Simulation summary

1. Na₄O₁₂IBr₃ in R3, no. 146: HSE03 (remark: doubtful: it includes the strain energy of another functional's geometry) mixing enthalpy with respect to P213 NaO₃Br and P213 NaO₃I 3.407 meV per atom